Simulation summary

compound	system	theory	remark	result
SiF adsorbed on Si/Ti-terminated Ti5Si3(0001)	1.44 nm² cell	RPBE//rev-vdW-DF2	not checked against measurements; a forced packing, past saturation; the program warned about an electronic state	coverage-dependent average formation energy per adsorbate, θ = 15.3 nm⁻², relative to HF, SiH4 and H2 in the gas phase -0.53 eV
adlayer of C2H5 on Al/Cu-terminated θ-CuAl2(101)	1.41 nm² cell	RPBE//rev-vdW-DF2	not checked against measurements; the surface itself rearranges; may be far too high, as forms that rebuild the surface were set aside	average formation energy per adsorbate at a coverage of 8.5 nm⁻², relative to gas-phase CH4 and H2 2.48 eV
adlayer of dmap on Al/Cu-terminated η2-CuAl(001) (axes b < c < a)	1.23 nm² cell, dmap: 1-dimethylamino-2-propoxide	rev-vdW-DF2	not checked against measurements; may be far too high, as forms that rebuild the surface were set aside	adlayer energy of formation normalised per adsorbate, 4.1 adsorbates per nm², reference gases CH4, H2O, NH3 and H2 3.19 eV
CN adsorbed on Rh(100)	1.16 nm² cell	RPBE//rev-vdW-DF2	-	coverage-dependent average formation energy per adsorbate, θ = 13.8 nm⁻², relative to CH4, NH3 and H2 in the gas phase 3.80 eV
nitrogen adatom layer on the RuAl(110) surface exposing both aluminum and ruthenium	1.01 nm² cell	rev-vdW-DF2	not checked against measurements	adsorbate formation energy averaged over the layer, 1.0 nm⁻², with the chemical potential set by N2(g) -0.91 eV; adsorbate formation energy averaged over the layer, 3.9 nm⁻², with the chemical potential set by N2(g) -0.82 eV; adsorbate formation energy averaged over the layer, 5.9 nm⁻², with the chemical potential set by N2(g) -0.60 eV; adsorbate formation energy averaged over the layer, 7.9 nm⁻², with the chemical potential set by N2(g) -0.44 eV
C2H5 adlayer on the Al-terminated Ni2Al3(10-11) surface	1.21 nm² cell	optB88-vdW//rev-vdW-DF2	not checked against measurements; a forced packing, past saturation	average formation energy per adsorbate at a coverage of 9.1 nm⁻², relative to gas-phase CH4 and H2 1.35 eV; average formation energy per adsorbate at a coverage of 9.9 nm⁻², relative to gas-phase CH4 and H2 1.60 eV